Computed values

Y2Ag2Se3S [Cm] by DFT-HSE06 → calculated direct gap E_g,dir 2.726 eV